Computed values

PBE predicts that the (001) surface of B20 OsSi (d_slab = 4.8 Å) has a work function of 5.03 eV.
HSE06 predicts that the (11-20) surface of Pb3S2Se (space group P-3m1, trigonal) (d_slab = 4.2 Å) has a calculated band gap of 2.33 eV.
LDA predicts that the (100) surface of Sn2CGe (space group Pmn21, orthorhombic) (d_slab = 3.9 Å) has an ionization potential of 4.84 eV.
PBEsol gives the (010) surface of PdNiSi2 (space group P21/m, monoclinic) (d_slab = 10.2 Å) a mean distance to the nearest neighbour of 2.291 Å, a distance between the film's outermost nuclei of 8.331 Å and a shortest distance between two atoms of 2.204 Å.